DFT results

Compound & Space group & System & Method & 50% quantile of the κ$_{L}$-weighted phonon frequency distribution for a 100 nm grain size [cm^-1] & 90% quantile of the κ$_{L}$-weighted phonon frequency distribution for a 100 nm grain size [cm^-1] \\
\hline
triclinic AuSeO$_{3}$ & No. 2 & at 600 kelvin & r²SCAN+rVV10 & 51 & 224 \\
rhombohedral Sr$_{7}$Sn(BO$_{3}$)$_{6}$ & No. 148 & at 300 kelvin & DFT (r2SCAN) & 47 & 189 \\
CaPdF4 & I4/mcm & at 300 K & DFT (r2SCAN) & 79 & 213 \\
Na$_{4}$Ga$_{3}$Ge$_{3}$O$_{12}$(BH$_{4}$) sodalite & - & at 300 kelvin & DFT (r2SCAN) & 46 & 136 \\
monoclinic Sm$_{2}$MoO$_{6}$ & - & at 300 kelvin & DFT (r2SCAN) & 59 & 232 \\
tetragonal SnSi$_{2}$As$_{4}$ & No. 111 & at 600 kelvin & DFT (r2SCAN) & 62 & 146 \\
Rb3InS3 & C2/m & at 300 K & r²SCAN+rVV10 & 27 & 94 \\
CrSb3(PO4)6 & R3 & at 300 K & r²SCAN+U & 65 & 265 \\
ZnAs2O4 & P42/mbc & at 600 K & DFT (r2SCAN) & 57 & 456 \\
monoclinic NbO$_{2}$ & No. 12 & at 600 kelvin & DFT (r2SCAN) & 97 & 279 \\
monoclinic K$_{2}$CoO$_{2}$ & No. 14 & at 300 kelvin & r²SCAN+U & 54 & 140 \\
orthorhombic Sc$_{3}$GaO$_{6}$ & No. 36 & at 300 kelvin & DFT (r2SCAN) & 91 & 278 \\